Calculated properties

Tl2CdSnTe4 (I-42m)
functional: r2SCAN, of the electrons alone
birefringence: 0.161
refraction index: 3.426

CuBe2GaTe4 (I-42m)
functional: HSE06, of the electrons alone, at long wavelengths
birefringence: 0.016
refraction index: 2.822

Sr2SbBr (R-3m)
functional: r2SCAN, of the electrons alone, at long wavelengths
birefringence: 0.203
refraction index: 2.392

KZnAs (P63/mmc)
functional: r2SCAN, of the electrons alone, at long wavelengths
birefringence: 1.122
refraction index: 2.876

Sr2SbI (R-3m)
functional: r2SCAN, of the electrons alone, at long wavelengths
birefringence: 0.153
refraction index: 2.398

Ba2SbCl (R-3m)
functional: r2SCAN, of the electrons alone, at long wavelengths
birefringence: 0.228
refraction index: 2.482

Zn3BeSe4 (P-43m)
functional: r2SCAN, of the electrons alone, at long wavelengths
birefringence: 0.000
refraction index: 2.484

Ca2BiI (R-3m)
functional: r2SCAN, of the electrons alone, at long wavelengths
birefringence: 0.211
refraction index: 2.573